Simulation summary

1. BiInSeS$_{2}$ [P2$_{1}$/m, monoclinic]: r2SCAN+rVV10 shifted to the HSE06 gap RI (long-wavelength limit) 3.14, electronic contribution to the dielectric constant 9.83, real refractive index (589 nm) 3.75, long-wavelength birefringence 0.296, optical birefringence at 589 nm 0.536, direct absorption onset at α = 1 μm⁻¹ 2.15 eV